formula; functional; unit-cell edge length a [Å]; c-axis lattice parameter [Å]
chalcopyrite AgFeSe₂; DFT (PBEsol); 5.785; 10.796